Computed values

formula, space group, system, functional, remark, result
HfZrO4, Pc, "Si on Hf's site next to Si on Hf's site, an ordered alloy, in its lowest form at each charge", r²SCAN, not checked against measurements, "Ω_rel at q = 0 -8.5 Å^3; slope of the defect formation energy versus biaxial strain in the (001) plane (tensile positive) for charge state 0 -24 meV/%; slope of defect formation energy vs. axial tensile strain, uniaxial stress in the [100] direction, q = 0 -114 meV/%"
a-SiO2 (4.1 OH/nm²), -, "Cl atom (in a molecule with no bond to the surface; bonded to W; one of 6 alike) of intact adsorbed WCl6, adsorbed at a surface density of 0.69 × 10¹⁴ per cm²", r2SCAN ΔSCF on r2SCAN+rVV10 geometries, "not checked against measurements; one small patch, and a learned potential made the glass; the surface is metastable, as it has a lower form", initial-state contribution to the Cl 2p3/2 core-level shift relative to Cl bonded to W in gas-phase WCl6 0.29 eV
benzene adsorbed on bare monoclinic HfO2(-111), -, "coverage 0.76 per nm², intact", r2SCAN+rVV10, -, "Q_Bader(adsorbate), net 0.05 e; vacuum level shift upon adsorption -0.46 eV"
non-crystalline InGaZnO4 formed by cooling at 270 kelvin per picosecond, -, "O atom (bonded to 2 In and 1 Ga; 2.99 Å from the defect) at an O vacancy (charge +2; the missing O was bonded to 1 In and 2 Ga; nearest metals Ga at 2.0 Å, In at 2.1 Å, In at 2.8 Å, Ga at 3.0 Å and Ga at 3.1 Å)", LAK on r2SCAN geometries, such values missed their lab check; a learned potential made the glass, ¹⁷O quadrupole coupling constant (C_Q) 4.58 MHz
zinc-blende InP, -, "sodium-for-indium substitution, overall spin moment 1 μB when the defect charge is -1, 0 μB when it is -2", r²SCAN, such energies were too low in their lab check, "vertical photoluminescence energy for electron capture at charge -1 0.50 eV; vertical excitation energy from the VBM to the defect level, initial charge state -1 0.53 eV"
the first intermediate in the aqueous cleavage of the Si-N bond of SiF3-NHSi(NH2)3 (a cluster model of silicon nitride) by acid hydrolysis with H3O⁺, -, "3 further explicit waters, etchant at 1 mol/L, associative path; at this point: adduct", B3LYP-D4/C-PCM, -, d(Si–N) for the bond to the leaving group 1.728 Å; Si–O bond distance (new bond) 1.724 Å; entering group–reaction centre–leaving group bond angle 123 degrees
β-Ga2O3, -, "pair made of a sulfur-for-oxygen substitution and a zinc-for-gallium substitution, charge +1, on the O site with 3 Ga at 1.84 to 1.94 Å and the Ga site with 6 O at 1.94 to 2.07 Å, atom: O with 1 S at 1.71 Å and 2 Ga at 1.96 to 2.18 Å, 1.7 Å from the defect", r2SCAN ΔSCF, such values missed their lab check, O 1s binding energy shift with respect to the corresponding site in the pristine bulk 2.06 eV; ΔEB(O 1s) relative to the perfect-crystal O site average 1.84 eV; initial-state O 1s binding-energy shift with respect to the corresponding site in the pristine crystal 2.41 eV; final-state contribution to the O 1s core-level shift relative to the same site in the perfect crystal -0.35 eV
alpha-Al2O3, #167, "pair made of a nitrogen-for-oxygen substitution and an oxygen vacancy, μ_tot(q = +3) = 0 μB, μ_tot(q = +2) = 1 μB, q = +2 in a metastable atomic configuration", HSE06, it has rearranged away from the named sites, charge-state transition level (+3/+2) referenced to the VBM 1.26 eV; charge-state transition level (+3/+2) under the CBM 6.85 eV
O-precovered Mo(321) (10.8 O per nm²) with adsorbed MoCl4, -, simulation cell of 1.11 nm² in the surface plane, rev-vdW-DF2, "the layer rearranges into a higher form than its reference, and a lower one may exist; it may split as it lands", adsorbate net charge from Bader charge analysis -0.98 e; ΔWF on adsorption 0.24 eV; highest harmonic vibrational frequency of the adsorbate 365 1/cm
a-In-Ga-O (cation ratio In:Ga = 1:2), -, "O atom (bonded to 3 Ga; 2.88 Å from the defect) at an O vacancy holding one H (charge -1; as H on metal; the missing O was bonded to 3 Ga; nearest metals Ga at 1.9 Å, Ga at 2.1 Å, Ga at 2.4 Å, Ga at 2.7 Å and Ga at 3.4 Å)", LAK on r2SCAN geometries, "such values missed their lab check; a learned potential made the glass; it may ionize in a larger cell; metals trap two of the electrons, and in HSE06 such forms are almost never as stable as charge +1", ¹⁷O quadrupole coupling constant (C_Q) 5.31 MHz
gaseous NiH(iPr-amd), -, "name: (N,N'-diisopropylacetamidinato)hydridonickel", ωB97M-V without VV10//ωB97X-D3(BJ), -, dipole moment 3.46 D
orthorhombic NiGe, #62, "MnP structure with b < a < c, sheared on the (010) plane in the [100] direction, remaining stresses relaxed to zero", PBEsol, not checked against measurements, critical engineering shear strain at the stress peak 16.7 %